Computed values

| compound | space group | theory | remark | longitudinal speed of sound in a polycrystal [km/s] | transverse speed of sound in a polycrystal [km/s] | elastic Debye temperature [K] |
|---|---|---|---|---|---|---|
| neodymium barium nitride (Nd3BaN) | Pm-3m, No. 221 | PET-OMat-S (machine-learned potential) | - | 3.022 | 1.497 | 162.1 |
| Si10GeC | Cm | PET-OMat-S (machine-learned potential) | - | 7.939 | 4.713 | 585.3 |
| intermetallic Cu7In | Fm-3m, No. 225 | PET-MAD-S 1.6 (machine-learned potential) | - | 4.616 | 2.420 | 345.5 |
| Sr3CaPt6Zn2 | R3m | PBEsol | - | 3.925 | 2.044 | 255.2 |
| Hf2N2Se | P63/mmc | PBEsol | - | 5.134 | 2.735 | 372.6 |
| TaW4Mo | Cmm2 | PBEsol | - | 5.206 | 2.781 | 367.8 |
| ZrVC | C2/m | PBEsol | - | 6.366 | 3.276 | 457.5 |
| Ti2Ag3 | C2/m | PBEsol | - | 4.606 | 2.212 | 290.6 |
| Ca2N2PtSb | Pmmm, No. 47 | PBEsol | - | 4.538 | 2.349 | 300.0 |
| AsCs2PSi | Ima2, No. 46 | HSE06 | - | 2.721 | 1.527 | 154.5 |
| iron vanadium fluoride (FeVF6) | Fm-3m, No. 225 | PET-OMat-S (machine-learned potential) | not the ground state | 7.479 | 4.061 | 545.8 |
| beryllium zinc cadmium telluride (BeZnCdTe3) | Cc, No. 9 | r2SCAN | - | 3.827 | 2.100 | 228.6 |
| Al4Ba2Ga3InSr2 | I4mm, No. 107 | PBEsol | - | 3.876 | 2.351 | 259.6 |
| Cd4SiGeO8 | F-43m | MACE-MPA-0 (machine-learned potential) | - | 5.602 | 2.698 | 388.6 |
| rock-salt lanthanum phosphide | - | PET-OMAD-S (machine-learned potential) | - | 4.247 | 1.961 | 219.4 |
| intermetallic Ta2Nb3W | Cm, No. 8 | PBEsol | - | 4.586 | 1.998 | 260.3 |